Simulation summary

- BaRu2Si2 (space group I4/mmm): r2SCAN meta-GGA mean Bader basin volume V_Bader of Ba 25.8 Å³, mean Bader basin volume V_Bader of Ru 21.2 Å³, mean Bader basin volume V_Bader of Si 17.6 Å³
- PtIn6Ga2O8 (space group Fm-3m): r2SCAN meta-GGA 4s-projected electron count per Ga site in the occupied bands 0.5, mean energy of the filled gallium 4s states measured from the valence band edge -6.72 eV, 4p-projected electron count per Ga site in the occupied bands 0.8, mean energy of the filled gallium 4p states measured from the valence band edge -4.59 eV, 2p-projected electron count per O site in the occupied bands 4.9, mean energy of the filled oxygen 2p states measured from the valence band edge -3.72 eV
- SrRuGe3 (space group I4mm): r2SCAN meta-GGA imaginary part of the dielectric constant due to interband transitions at 3 eV 12, imaginary part of the dielectric constant due to interband transitions at 5 eV 9.4
- RaSr2Mn2Si4O14 (space group C2): r²SCAN+U mean Bader basin volume V_Bader of Ra 26.6 Å³, mean Bader basin volume V_Bader of Sr 16.8 Å³, mean Bader basin volume V_Bader of Mn 8.1 Å³, mean Bader basin volume V_Bader of Si 2.8 Å³, mean Bader basin volume V_Bader of O 15.1 Å³
- Rb2NpCl4F2 (space group C2/m): r²SCAN+U magnitude of the Np spin magnetic moment with spin-orbit coupling 2.39 μB, net spin moment with SOC 2.87 μB per formula unit
- AuIn (space group Cmcm): r2SCAN meta-GGA D(EF) with spin-orbit interaction 0.29 per eV per atom
- RbTlPdBr4 (space group Pmmm): r²SCAN+rVV10 mean Bader charge on rubidium atoms 0.84 e, mean Bader charge on thallium atoms 0.70 e, mean Bader charge on palladium atoms 0.45 e, mean Bader charge on bromine atoms -0.50 e
- BaSrAs6 (space group Cm): r²SCAN+rVV10 shear modulus G 25.9 GPa, Young's modulus E 64.9 GPa, ν 0.25, calculated density 5.33 g cm⁻³, bulk modulus (K) 43.2 GPa, universal elastic anisotropy (AU) 0.39